DFT results

Formula, Space group, Case, Theory, Remark, Theoretical band gap [eV]
Zr4TiIn3, I4/mmm, "(100)-oriented surface, 4.3 Å film", hybrid DFT (HSE06), -, 0.00
AgZnGa, -, "(11-20)-oriented film, about 9 Å thick", hybrid DFT (HSE06), -, 0.00
RbCdGeAs2, P-1, "(110)-oriented surface, 12.5 Å film", HISS, -, 1.74
ScPdAu4, C2/m, "(010)-oriented surface, 12.9 Å film", v2-sregTM, -, 0.00
TiCoAl, Cmcm, "(001) surface, 10.0 Å film", HSE12, -, 0.00
SnPtSe4, C2/m, -, r²SCAN+rVV10, -, 0.45
HfZr2Rh3, -, "(001)-oriented film, about 15 Å thick (on the ordered crystal's own axes), with Ni for the outermost Rh", hybrid DFT (HSE06), -, 0.00
SnGe4Se2Te3, R3m, -, r²SCAN+SOC, doubtful: the gap is so narrow that the bands may be crossed or inverted, 0.05
Zn4SiGe3O12, R3, -, DFT (PBEsol), -, 2.06
Ba2Se3, I41md, -, DFT (r2SCAN), -, 1.02
Zr3Co3ZnHg2, Amm2, -, hybrid DFT (HSE06), -, 0.00
Pt5Ag6, -, "(100) film, about 9 Å thick ({211} on the underlying cubic axes), with Pd for the outermost Pt", hybrid DFT (HSE06), -, 0.00
Cr8B3C, C2, -, MVS, -, 0.00
Zr6RuTeSe, P-6, -, DFT (r2SCAN), -, 0.00
Sc5CN4, I4/m, "(001) surface, 9.0 Å film", hybrid DFT (HSE06), -, 0.00
AuAg, Pmma, -, v2-sregTM, -, 0.00